tetragonal La$_{5}$SnTe$_{4}$ (space group I4/m), Lu$_{\mathrm{La}}$ center (next to 1 Sn and 5 Te), sublattice concentration 1/15 by MACE-MPA-0 (machine-learned potential) -> ΔE$_{sub}$ 1.01 eV
hexagonal EuAg$_{5}$ (space group P6/mmm), K$_{\mathrm{Eu}}$ center, sublattice concentration 1/6 by PET-OMat-S (machine-learned potential) -> ΔE$_{sub}$ 1.02 eV
alpha-cobalt (space group P6$_{3}$/mmc), Be$_{\mathrm{Co}}$ center, sublattice concentration 1/36 by TM (remark: doubtful: it includes the strain energy of another functional's geometry) -> ΔE$_{sub}$ -0.05 eV
monoclinic Cd$_{4}$GeSe$_{6}$ (space group Cc), Li$_{\mathrm{Cd}}$ center (site 2 of 4), sublattice concentration 1/16 by DFT-PBEsol -> ΔE$_{sub}$ -0.06 eV
Hf3Ti2Se10 (space group P-3m1), N substituting for Se (site 3 of 5), 1 in 30 by r2SCAN+D3(BJ) (remark: doubtful) -> ΔE$_{sub}$ 0.75 eV
cubic ZrNbW$_{4}$ (space group F-43m), Hf$_{\mathrm{Zr}}$ center, sublattice concentration 1/4 by MS1 (remark: doubtful: it includes the strain energy of another functional's geometry) -> ΔE$_{sub}$ -0.05 eV
tetragonal silver aluminum telluride (AgAlTe$_{2}$) (space group I-42d), Hg$_{\mathrm{Al}}$ center, sublattice concentration 1/8 by r2SCAN+D3(BJ)+SOC (remark: doubtful: it includes the strain energy of another functional's geometry) -> ΔE$_{sub}$ 1.45 eV
monoclinic Ag$_{2}$ZnSiS$_{4}$ (space group Pc), Se$_{\mathrm{S}}$ center (site 2 of 4), sublattice concentration 1/16 by WC (remark: doubtful: it includes the strain energy of another functional's geometry) -> ΔE$_{sub}$ 0.35 eV
monoclinic Sn$_{3}$PtS$_{4}$Se$_{4}$ (space group Pm), Sb$_{\mathrm{Sn}}$ center (next to 3 S and 3 Se), sublattice concentration 1/6 by DFT-r2SCAN (remark: doubtful: it includes the strain energy of another functional's geometry) -> ΔE$_{sub}$ 1.19 eV
In3Ga2N5 (space group I-4m2), Sc substituting for In (site 2 of 2), 1 in 15 by DFT-r2SCAN -> ΔE$_{sub}$ -3.51 eV
Bi$_{2}$In$_{2}$Sb$_{2}$Te$_{9}$, Cd$_{\mathrm{Bi}}$ center in a sheet, sublattice concentration 1/4 by DFT-r2SCAN (remark: doubtful: it includes the strain energy of another functional's geometry) -> ΔE$_{sub}$ 0.22 eV
alpha-PbO2-type titanium dioxide, Re$_{\mathrm{Ti}}$ center, sublattice concentration 1/8 by r2SCAN+rVV10 -> ΔE$_{sub}$ 5.79 eV
tetragonal Ti$_{2}$CO (space group I4$_{1}$/amd), N$_{\mathrm{C}}$ center, sublattice concentration 1/8 by DFT-r2SCAN -> ΔE$_{sub}$ -1.38 eV
tetragonal Fe$_{2}$Ge$_{3}$ (space group P-4c2), Si$_{\mathrm{Ge}}$ center (5-fold site), sublattice concentration 1/24 by r2SCAN+rVV10 (remark: doubtful: it includes the strain energy of another functional's geometry) -> ΔE$_{sub}$ -0.44 eV
cubic aluminum antimonide (AlSb) (space group F-43m), Se$_{\mathrm{Al}}$ center, sublattice concentration 1/27 by DFT-r2SCAN (remark: doubtful) -> ΔE$_{sub}$ 2.37 eV
Ta3Ru (space group Pm-3n), Fe substituting for Ru, 1 in 8 by DFT-r2SCAN -> ΔE$_{sub}$ 1.51 eV